SiO* on Al/Sc-terminated Al3Sc(111) by detailed balance with unit sticking on optB88-vdW//rev-vdW-DF2 (remark: the same calculation in rev-vdW-DF2 missed its lab check on binding energies) → log10 of the desorption rate constant in s⁻¹ (200 °C) -11.0, log10 of the desorption rate constant in s⁻¹ (300 °C) -6.3, log10 of the desorption rate constant in s⁻¹ (400 °C) -3.0
the aqueous conversion of [Fe(C2H7NO)(H2O)4]²⁺ (octahedral, quintet, ligand bound by 1 alcohol OH and 1 amine N, protonated at coordinated alcohol O) to [Fe(C2H7NO)(H2O)5]²⁺ (octahedral, quintet, ligand bound by 1 amine N, protonated at alcohol O), balanced by liquid water; ligand, in any protonation state: ethanolamine by LC-ωPBE-D3(BJ)/SMD//B3LYP-D4 with no outer waters (remark: not checked against measurements) → standard Gibbs energy change at 25 °C 19.0 kJ/mol
bare TiSi2 (001) substrate (C54 phase), C atom (bonded to H, C and N, and to Si of the surface) of intact adsorbed pyridine, surface coverage 0.64 nm⁻² by r2SCAN+rVV10 (remark: the thin slab distorts; the surface is metastable, as it has a lower form) → bond length C-H 1.10 Å, bond length C-C 1.49 Å, bond length C-N 1.49 Å, bond length C-Si (to the surface) 1.97 Å, height above the adsorbate-free surface's top heavy atom 1.8 Å
polar orthorhombic HfO2 (space group 29) with cation-site Ca at 3.12% and compensating O vacancies on 1.56% of the O sublattice, (111) thin film, in-plane biaxial strain +3%, one Hf31CaO63 quasirandom supercell, homogeneous ferroelectric switching with the path passing through the tetragonal polymorph by DFT-LDA (remark: not checked against measurements; the tetragonal structure is no minimum here, so the path may pass by others) → switching barrier 30.2 meV per formula unit, energy of the reversed state relative to the start, with the dopants left in place 6.2 meV per formula unit, spontaneous polarization (half the charge switched along c) 43.0 μC/cm²